First-principles data

hexagonal La2O3 (P-3m1), Mn on La's site, net spin 4 μB at charge 0 and 5 μB at charge -1
functional: HISS
remark: a lower electronic state was found; such values missed their lab check
E$_{em}$ for electron capture at q = 0 (vertical, if radiative): 0.59 eV
vertical optical ionization energy, electron to the conduction band, initial charge state -1: 5.36 eV